DFT results

Crystal; Symmetry; Case; Method; Bader charge of the W atom (defect charge +6) [e]; Bader charge of the W atom (defect charge +5) [e]; Bader charge of the W atom (defect charge +4) [e]; Bader charge of the W atom (defect charge +3) [e]; Bader charge of the W atom (defect charge +1) [e]; Bader charge of the W atom (defect charge 0) [e]
Al7N8Sc; Cm; W interstitial (W_i), an ordered alloy; r²SCAN; 2.51; 2.21; 1.81; 1.43; 0.35; -0.12